We ran r²SCAN+rVV10 on Hf(NMe2)4 adsorbed on θ-TaN(0001), with a full layer of NH in the places of the next N (molecularly adsorbed at 1.12 per nm²) (remark: not checked against measurements; an idealized termination) and found that its adsorption energy (negative if bound) is -0.97 eV.
When gas-phase ligand exchange between ZrCl4 and SiH2Cl2 to form ZrHCl3 and SiHCl3 is calculated with ωB97M-V//ωB97X-D3(BJ) (remark: not checked against measurements; the saddle lies below the separated products; a lower saddle may exist), the activation enthalpy at 298 K (from separated reactants, singlet path) is 95.8 kJ/mol.